Crystal	Symmetry	Method	Compression modulus [GPa]
Cs₃NbO₈ (cesium niobium oxide)	I4̄2m	vdW-DF-cx	32